| compound | symmetry | functional | remark | net magnetic moment [μB/atom] |
|---|---|---|---|---|
| tetragonal LaEuAlO4 | I4mm, no. 107 | DFT-r2SCAN | - | 0.00 |
| Sr2CdN2 | I4/mmm | DFT-r2SCAN | - | 0.00 |
| monoclinic nickel tetrachloroaluminate | C2/m, no. 12 | r2SCAN+rVV10 | the magnetic order is undecided | 0.00 |
| trigonal iron(II) oxide | P3_121, no. 152 | r2SCAN+U | - | 0.00 |
| La2Cr3O12 | C222 | DFT-r2SCAN | - | 0.00 |
| rhombohedral Y3Co2Se2 | R-3m, no. 166 | DFT (LDA) | the magnetic order is undecided | 0.06 |
| tetragonal Cu2AlPSe4 | I-4, no. 82 | r2SCAN+rVV10 | - | 0.00 |
| Rb3NaSn | R-3m | DFT-r2SCAN | - | 0.00 |
| monoclinic MgNi2Cl6 | C2/m, no. 12 | r2SCAN+U | the magnetic order is undecided | 0.00 |
| TiCo3B2 | R-3m | DFT-PBE | - | 0.00 |
| orthorhombic Mn4O3 | I222, no. 23 | DFT-r2SCAN | - | 0.00 |
| tetragonal RbAg2EuTe4 | P4mm, no. 99 | r2SCAN+rVV10 | the magnetic order is undecided | 0.85 |